Heusler TiRu2Al [Fm-3m]; DFT (PBEsol); volume 13.7 Å³/atom
NiAl, film, in (11-20) orientation,, approximately 8 Å thick, {110} in cubic notation, with tin replacing the outermost aluminum; DFT (r2SCAN); density of states within about 0.2 eV of the Fermi level 0.682 states/eV per atom